{"formula": "Al2BiTiO6", "sg": "R3", "case": "neutral vacancy on the Ti sublattice, 40-atom simulation cell", "xc": "GGA-PBEsol", "mean density of states in a window of roughly ±0.4 eV centred on EF [states/eV per atom]": 0.000, "cell spin magnetic moment [Bohr magnetons]": 0.000, "highest spin moment of any atom [Bohr magnetons]": 0.000}
{"formula": "ZnCdSeTe", "sg": "P1", "case": "neutral vacancy on the Zn sublattice (site 1 of 4), 32-atom supercell, referenced to the pure elements", "xc": "r²SCAN+D3(BJ)-ATM", "remark": "doubtful: it includes the strain energy of another functional's geometry", "energy of formation [eV]": 2.70}
{"formula": "yttrium fluoroselenide", "sg": "P4/nmm", "xc": "HSE", "computed maximum bandgap in the neighbourhood of the Fermi energy [eV]": 1.888, "computed energy separation between the highest filled and lowest empty states [eV]": 1.888}
{"formula": "fluorite-type In2Au", "case": "Li at the Au position, substituted fraction x = 1/8", "xc": "GGA-PBEsol", "energy of substitution [eV]": 0.63}
{"formula": "CuTiZrS4", "sg": "Imma", "case": "neutral Ti vacancy, 28-atom cell", "xc": "r²SCAN-L", "mean density of states in a window of roughly ±0.4 eV centred on EF [states/eV per atom]": 0.222}
{"formula": "Al4CuRu4Nb", "sg": "Amm2", "case": "neutral Al-on-Ru antisite (next to 4 Al, 4 Nb and 6 Ru), 40-atom simulation cell", "xc": "r²SCAN", "mean density of states in a window of roughly ±0.4 eV centred on EF [states/eV per atom]": 0.333}
{"formula": "PtNiRh2Ge2", "sg": "P-4m2", "xc": "r²SCAN", "bulk modulus B [GPa]": 193}
{"formula": "GaCu2AsSe4(100) surface", "sg": "I-42m", "case": "film 14.2 angstroms in thickness", "xc": "HSE", "computed VBM–CBM gap [eV]": 0.37}
{"formula": "Cu3Pt2Ag3", "sg": "C2/m", "xc": "r²SCAN", "ΔHf [eV per atom]": 0.02}
{"formula": "GaZnSc2", "sg": "P4/mmm", "case": "In at the Ga position, substituted fraction x = 1/8", "xc": "GGA-PBEsol", "mean density of states in a window of roughly ±0.4 eV centred on EF [states/eV per atom]": 0.657}
{"formula": "Cd4Mg4Se5Te3", "sg": "Pm", "case": "In at the Mg position (site 2 of 4), substituted fraction x = 1/8", "xc": "HSE", "remark": "doubtful: it includes the strain energy of another functional's geometry", "energy of substitution [eV]": 2.37}
{"formula": "Ga2CuInO4", "sg": "P-1", "xc": "HSE12s", "mean density of states in a window of roughly ±0.4 eV centred on EF [states/eV per atom]": 0.049}
{"formula": "Cs2NaTiCl6", "case": "(110) film, about 11 Å thick", "xc": "HSE", "VBM depth below vacuum [eV]": 5.72}
{"formula": "SnZrTe2S2", "case": "nanosheet", "xc": "MACE-MPA-0 (machine-learned potential)", "remark": "doubtful: the cell and its end members may not have kept one structure", "alloy formation energy referenced to the corresponding ZrSnTe4 and ZrSnS4 sheets [meV/atom]": 44.33}
{"formula": "NbV5W4", "sg": "P4/mmm", "xc": "HSE", "mean density of states in a window of roughly ±0.2 eV centred on EF [states/eV per atom]": 0.830}
{"formula": "CrSrLiF6", "sg": "P312", "xc": "SCAN+rVV10", "highest spin moment of any atom [Bohr magnetons]": 2.829}